Simulation summary

crystal, symmetry, system, functional, remark, result, measured
VRh₂Ga(100), I4/mmm, 5.9 Å film, DFT (r2SCAN), -, theoretical VBM–CBM gap 0.00 eV, -
ZrTaW₂C₄(001), P2₁/m, 9.0 Å film, SevenNet-0 (machine-learned potential), -, surface energy 0.96 J m-2, -
TiMnSb, P6₃/mmc, -, DFT (PBEsol), -, electronic DOS in a window of about ±0.2 eV centered on the Fermi energy 1.134 states/eV per atom; near-EF spin polarization -31.23 %; highest spin moment of any atom 2.305 μB, -
PbGe₂Se₃, Cmcm, -, optPBE-vdW, -, electronic DOS in a window of about ±0.4 eV centered on the Fermi energy 0.171 states/eV per atom, -
Cu2ZnSnSe4, I-42m, "Sb substituting for Sn, 1 in 4", optPBE-vdW, -, substitution energy E_sub 0.94 eV, -
HgMoNiIr, I4/mmm, -, hybrid DFT (HSE06), -, bulk modulus K 204 GPa, -
MoPt12In3, P4/mmm, "neutral Pt vacancy (site 2 of 5), 32-atom cell, from the pure elements", DFT (r2SCAN), -, formation energy E_f 1.31 eV, -
4H-ZnS, P63mc, "V substituting for Zn (site 2 of 2), 1 in 16", hybrid DFT (HSE06), doubtful, theoretical width of the largest electronic gap close to EF 1.329 eV, "undoped ZnS (4H, P63mc): band gap = 3.85 eV"